DFT results

Ce3Tl3Se2STe3 [No. 8]; PET-OMat-S (machine-learned potential); min. optical phonon freq. at Γ (imag. as negative) 31.30 cm-1